Computed values

9R-BaRuO$_{3}$ [R$\bar{3}$m, no. 166], -3.6% uniaxial strain along [11-20], other dimensions held by r2SCAN+SOC => strain energy E$_{s}$ 11.67 meV per atom, uniaxial stress (tension positive) -7.862 GPa
TiS$_{2}$ [P4$_{2}$/mnm, no. 136], at 6 GPa by DFT (r2SCAN) => relative volume change -5.650 %
C$_{2}$F$_{4}$ [P2$_{1}$/c, no. 14], at 3 GPa by HSE06+D3 => mean atomic volume 11 Å3/atom
Ca$_{2}$SnTe$_{3}$ [P$\bar{3}$m1, no. 164] by optB88-vdW => softest optical mode frequency at q = 0 (negative if unstable) 51.45 cm-1